Simulation summary

[DFT-r2SCAN] YZr4N4 (001) surface [I4/m], 6.8 Å film: specific surface energy = 1.51 J m-2
[DFT-r2SCAN] Ta2NbMoTe8 [Imm2] (remark: doubtful: it includes the strain energy of another functional's geometry): formation energy per atom = -0.39 eV atom⁻¹